At the RPBE ΔSCF on r²SCAN+rVV10 geometries level, a surface Ta atom (bonded to H and 3 N, and to C of the adsorbate; level with the adsorbate-free surface's top heavy atom; one of 2 alike) beside reacted EtSH (split into C2H5 (on Ta), S (on Ta) and H (on Ta)) on bare θ-TaN(0001), ending in Ta (coverage 1.12 per nm²) (remark: its lab check passed, but had no case like this; the surface is metastable, as it has a lower form; other products may be lower) shows a core-level Ta 4f7/2 binding-energy shift (relative to the substrate's own line) of -0.81 eV.
According to PBEsol on HSE06 geometries, a Mn$_\text{Ga}$-Va$_\text{N}$ pair in wurtzite gallium mononitride (charge +1, spin 2, about Cs symmetry, nucleus: Ga with 4 N at 1.94 to 1.98 Å, 3.25 Å from the atom with the most spin) (remark: the isotropic part lacks core polarization) has an isotropic ⁶⁹Ga hyperfine coupling a of 22.8 MHz and an axial ⁶⁹Ga hyperfine coupling b (A∥ = a + 2b) of 1.22 MHz.
At the DFT-r2SCAN level, a freestanding 1.62-nm-thick (10$\bar{1}$0)-oriented thin film of niobium disilicide (NbSi$_2$) in P6$_2$22 (23 atomic layers, both faces Si-terminated and cut 0.66 Å above the next Si layer, 300 K, current along [1-210], by projection on atomic spheres) shows a share of the ballistic conductance (layer 1 from the top, Si) of 4.8 %, a share of the ballistic conductance (layer 2 from the top, Si) of 0.9 %, a share of the ballistic conductance (layer 3 from the top, Nb) of 17.6 %, a share of the ballistic conductance (layer 4 from the top, Si) of 1.1 %, a share of the ballistic conductance (layer 5 from the top, Si) of 0.9 % and a share of the ballistic conductance (layer 6 from the top, Nb) of 6.0 %.
At the harmonic transition-state theory on r²SCAN+rVV10//rev-vdW-DF2 level, the reaction Al(CH3CH(CH2)CH3)2(Cp)* → Al(CH3CH(CH2)CH3)(Cp)* + CH3CH(CH2)CH3* on Al/Ir-terminated IrAl(110) (remark: the same calculation in rev-vdW-DF2 missed its lab check on barriers; an adsorbate's ring lies on the surface, and has nearly left its metal) shows a log10 of the forward rate constant in s⁻¹ (200 °C) of 9.0, a log10 of the forward rate constant in s⁻¹ (300 °C) of 9.7, a log10 of the forward rate constant in s⁻¹ (400 °C) of 10.2 and a log10 of the backward rate constant in s⁻¹ (300 °C, per site at unit coverages) of 5.8.
At the harmonic transition-state theory on optB88-vdW//rev-vdW-DF2 level, the reaction Ru(MeCp)2* → Ru(MeCp)* + (MeCp)* on Ru(0001) precovered with 7.5 O per nm² (1.59 nm² cell) (remark: the same calculation in rev-vdW-DF2 missed its lab check on clean surfaces' barriers; DFT didn't follow the whole path; may be too fast, as any rise to the separated fragments isn't counted) shows a log10 of the forward rate constant in s⁻¹ (200 °C) of -5.5, a log10 of the forward rate constant in s⁻¹ (300 °C) of -2.2, a log10 of the forward rate constant in s⁻¹ (400 °C) of 0.0 and a log10 of the reaction probability per collision from the gas (300 °C, if the layer doesn't block it) of -7.5.
At the RPBE//rev-vdW-DF2 level, the reaction Ni(CH2CHCH2)(Cp)* → Ni(Cp)* + CH2CHCH2* on Ni-terminated δ-Ni2Si(100) (axes b < a < c) precovered with 22.9 Ni per nm² (1.05 nm² cell) (remark: an adsorbate's ring lies on the surface, and has nearly left its metal; an adsorbed state may be short-lived; the barrier may be too high, as the path starts above the reactants' lowest state; the program warned about an electronic state; no saddle was found on the path) shows an energy of the proposed path's top above the adsorbed reactant of 0.26 eV.
According to PBEsol on HSE06 geometries, a Ga$_\text{Si}$-Zr$_\text{Si}$ pair in α-quartz silicon(IV) oxide in P3$_2$21 (charge 0, spin 1/2, about C1 symmetry, nucleus: Si with 4 O at 1.60 to 1.62 Å, 3.46 Å from the atom with the most spin) (remark: HSE06, which gave the structure, may spread the hole too far; the isotropic part lacks core polarization) has an isotropic ²⁹Si hyperfine coupling a of 12.0 MHz and an axial ²⁹Si hyperfine coupling b (A∥ = a + 2b) of -0.70 MHz.
At the detailed balance with unit sticking on r²SCAN+rVV10//rev-vdW-DF2 level, CH$_3$CH$_2$CH$_3$ adsorbed on the Ir (100) facet (remark: the same calculation in rev-vdW-DF2 missed its lab check on binding energies) shows a log10 of the desorption rate constant in s⁻¹ (200 °C) of 9.3, a log10 of the desorption rate constant in s⁻¹ (300 °C) of 10.2 and a log10 of the desorption rate constant in s⁻¹ (400 °C) of 10.9.
According to DFT-HSE06, C on O's site next to Li on Ga's site in β-Ga2O3 in C2/m (charge +1, spin 1/2, on the Ga site with 6 O at a mean 2.00 Å and the O site with 4 Ga at a mean 2.01 Å, about Cs symmetry) (remark: this charge is never the stable one) has a net spin on all the C atoms of 0.60 electrons, a net spin on all the Ga atoms of 0.09 electrons, a net spin on all the Li atoms of 0.05 electrons and a net spin on all the O atoms of 0.26 electrons.
At the DFT-r2SCAN level, layered hexagonal (held flat) BeO with Mg on 4.17% of the cation sites (stress-free, one quasi-random Be46Mg2O48 cell) (remark: not checked against measurements) shows an energy relative to the wurtzite phase of 263.7 meV per formula unit.
According to DFT (LDA), vacancy-compensated Ba-doped Pca2₁ HfO$_2$, Ba on 6.25% of cation sites and vacancies on 3.12% of O sites ((111) film at +2% biaxial strain, one quasi-random Hf30Ba2O62 cell, single domain, axis 1 the long one and 3 along the polarization as counted from fluorite) (remark: not checked against measurements) has an elastic constant C11 of 319 GPa, an elastic constant C22 of 353 GPa, an elastic constant C33 of 364 GPa, an elastic constant C23 of 111 GPa, an elastic constant C13 of 102 GPa and an elastic constant C12 of 116 GPa.
At the DFT-r2SCAN level, the 12 O atoms (those within 4 Å of the defect) at an O vacancy (charge 0; the missing O was bonded to 1 In and 3 Ga; nearest metals Ga at 1.6 Å, Ga at 1.7 Å, Ga at 2.3 Å, In at 2.7 Å and Ga at 3.2 Å) in amorphous indium gallium oxide with an atomic In:Ga ratio of 1:2 (remark: not checked against measurements; a learned potential made the glass) shows a mean initial-state O 1s binding-energy shift (relative to the same atoms without the defect) of -0.01 eV.